Computed values

Compound; Symmetry; Case; Theory; Surface energy σ [J m-2]
Cs3P2I9; P-3m1; (10-11) surface; r²SCAN+rVV10; 0.2
Cu3LuPt2; R3m; (20-25) slab; r²SCAN+rVV10; 2.0